interstitial Ga near the interface in model 2 of a-SiO₂ on a-InGaZnO₄, 2.3 Å into the amorphous SiO2 from interface 2, bonded to 4 O at charge +3, bonded to 1 O at charge +1 by HSE (remark: one site in one model; one charge is only metastable; not converged with the cell's size; its depth differs with its charge; this method missed its lab check) -> transition level above valence band of amorphous InGaZnO4 (+3/+2) 2.83 eV, transition level below conduction band of amorphous InGaZnO4 (+3/+2) -0.21 eV, transition level above valence band of amorphous SiO2 (+3/+2) 3.69 eV, transition level below conduction band of amorphous SiO2 (+3/+2) 3.79 eV
O_i point defect near the interface of a-HfO₂ on a-InGaZnO₄, 0.0 Å into the amorphous HfO2 from interface 1, bonded to 2 O at charge +2, bonded to 1 Ga + 1 Hf + 1 Zn at charge -2 by HSE (remark: one site in one model; the glass itself may hold the carrier; its depth differs with its charge; this method missed its lab check) -> transition level above valence band of amorphous InGaZnO4 (+2/+1) 0.82 eV, transition level below conduction band of amorphous InGaZnO4 (+2/+1) 1.80 eV, transition level above valence band of amorphous HfO2 (+2/+1) 0.56 eV, transition level below conduction band of amorphous HfO2 (+2/+1) 4.99 eV
Mg on Al's site near the interface of amorphous Al2O3 on amorphous InGaZnO4, 0.5 Å into the amorphous Al2O3 from interface 2, at a site bonded to 4 O by HISS (remark: one site in one model; a metastable level in HSE06; not converged with the cell's size; the same calculation in HSE06 missed its lab check) -> transition level above valence band of amorphous InGaZnO4 (0/-1) 1.52 eV